First-principles data

Tl2CdMnCl6 [R-3]; HSE06; maximum magnitude of the atomic-sphere moment μ(Mn) 4.47 μB
Cs3Hg2SnBr9 [P-3m1, No. 164]; r²SCAN+rVV10; spectral reflectance R(λ) at 450 nm 15 %; spectral reflectance R(λ) at 550 nm 9 %; spectral reflectance R(λ) at 633 nm 7 %; spectral reflectance R(λ) at 650 nm 7 %